AlPO4 in P6222 by DD-RSH-CAM => calculated Eg^dir − Eg (DD-RSH-CAM) 0.01 eV
Fm-3m Na2S(110) on I-42d CuGaSe2(110) by r2SCAN+rVV10 with HSE06 band edges => valence band discontinuity ΔEv (positive if higher in Na2S) -1.46 eV, conduction band discontinuity ΔEc (positive if higher in Na2S) 0.767 eV
Ba2BiSbO6(10-14)/WSe2(0001) stack, lattice match 2 by r2SCAN+rVV10 => interfacial work of separation 0.346 J/m^2, minimum atom–atom distance between film and substrate 2.91 Å, interfacial dipole energy -0.0567 eV
SrSe(100)/Ge(100) by r2SCAN+rVV10 with HSE06 band edges => valence band discontinuity ΔEv (positive if higher in SrSe) -2.00 eV, conduction band discontinuity ΔEc (positive if higher in SrSe) 0.267 eV